Simulation summary

Crystal	Case	Theory	Remark	Result
tetragonal (P42/nmc) HfO2 with Si on 9.38% of the cation sites	stress-free, one quasi-random Hf29Si3O64 cell	r²SCAN+rVV10	the tetragonal cell is distorted, and is tetragonal only on average	V/N_cation 32.78 Å³
elementary step HCHO* + * → HCO* + H* on θ-CuAl2(001) with Al termination	-	harmonic transition-state theory on rev-vdW-DF2	this method missed its lab check on barriers	log10 of the forward rate constant in s⁻¹ at 200 °C -1.1; log10 of the forward rate constant in s⁻¹ at 300 °C 1.5; log10 of the forward rate constant in s⁻¹ at 400 °C 3.3; log10 of the reverse rate constant in s⁻¹ at 300 °C, per site at unit coverages 5.8; common logarithm of the reaction probability per molecule striking the surface from the gas at 300 °C 0.0